First-principles data

LDA gives Ca2 Ga1 Sr1 (P4/mmm) a heat of formation of -0.23 eV atom⁻¹.

GGA-PBEsol predicts that Al3 Co5 Fe1 Si3 (Imm2) has a heat of formation of -0.62 eV atom⁻¹.